An O atom (bonded to 1 In, 1 Ga and 1 Zn; 3.14 Å from the defect) at an O vacancy holding one H (charge +1; as H on metal; the missing O was bonded to 2 In, 1 Ga and 1 Zn; nearest metals Ga at 1.7 Å, Zn at 2.0 Å, In at 2.6 Å, In at 2.9 Å and Ga at 3.2 Å) in underdense amorphous InGaZnO4 of density 5.53 g/cm³ was studied in HSE06 on r2SCAN geometries (remark: such values missed their lab check; a learned potential made the glass), where its ¹⁷O quadrupole coupling C_Q (eQV_zz/h) equals 6.04 MHz.